CHGNet 0.3.0 (machine-learned potential) run on Ti3VSi8 in C222, +2% biaxial strain in the (001) plane finished: strain energy E_s = 5.170 meV per atom, avg. in-plane stress (+ = tension) = 2.783 GPa
PBEsol run on GeSi2O6 in C222, No. 21, (001)-plane biaxial strain: +3% finished: strain energy E_s = 9.130 meV per atom, avg. in-plane stress (+ = tension) = 3.488 GPa